HSE06 predicts that orthorhombic CuMg2InS4 [Pmn21, #31] has a calculated energy gap of 2.43 eV.

HSE06+D3 gives orthorhombic BiAsS3 [Pnma, #62] a magnetization M of 0.00 μB per atom.

r2SCAN+rVV10 gives hexagonal antiperovskite Ba3SbN(10-10) surface a surface energy of 0.56 J/m2.

Boltzmann equation in r2SCAN, with Mg's mass set to 65.4 predicts that monoclinic Bi4MgO9 [P2/c, #13] (temperature: 300, mass of: Mg, mass: 65.4) has a r²SCAN BTE mode-averaged phonon linewidth normalized by frequency at 300 K with mass substitution on one element of 10.42 %.

r2SCAN+rVV10 predicts that monoclinic CuHgInTe3(100) surface [Cm, #8] has a surface energy of 0.44 J/m2.

r2SCAN gives tetragonal Mg2CoAl8 [P4/mmm, #123] a calculated energy gap of 0.00 eV.

HSE06 predicts that triclinic As2OS2 [P-1, #2] has a calculated energy gap of 2.13 eV.

Boltzmann equation in r2SCAN gives monoclinic OsSbTe [P21/c, #14] a fractional contribution of intermode tunnelling to κph at T = 300 K from the phonon Boltzmann equation in r2SCAN of 0.39 %, a r2SCAN Boltzmann-transport lattice thermal conductivity anisotropy (highest/lowest direction) at 300 K of 1.05, a 300 K lattice thermal conductivity (LTC) in the lowest-κ direction from r2SCAN Boltzmann transport calculations of 20.36 W/mK, a mode-averaged phonon linewidth normalized by frequency at 300 K with the r2SCAN meta-GGA of 0.2 % and an average lattice thermal conductivity at 300 K (r2SCAN) of 20.68 W/mK.